Simulation summary

When the (100) facet of La3Al2Sn2 (space group Immm) (slab thickness = 11.0 Å) is calculated with HSEsol, the near-Fermi-level density of states (DOS, window half-width ≈ 0.2 eV) is 0.757 states/eV per atom.
When Cd substituting for Ga (site 2 of 4) in ordered GaSe0.75S0.25 (space group P-6m2) (dopant: Cd, 12.5%) is calculated with r2SCAN+D3(BJ) (remark: doubtful), the total magnetization of the cell is 0.221 μ_B and the largest atomic spin magnetic moment is 0.073 μ_B.
When Au substituting for Pt in Pt2PdSi4 (space group R-3m) (site fraction 1/8) is calculated with DFT (PBEsol), the near-Fermi-level density of states (DOS, window half-width ≈ 0.4 eV) is 0.316 states/eV per atom.
We ran r2SCAN+SOC on the (11-20) facet of Ag3Cu2Al2 (space group R3m) (slab thickness = 7.0 Å) and found that its work function φ is 4.3 eV.